Simulation summary

- HfZrTi$_{2}$O$_{8}$ (No. 21), (100)-plane biaxial strain: -2%: PBE cell volume per atom 12.8 Å³/atom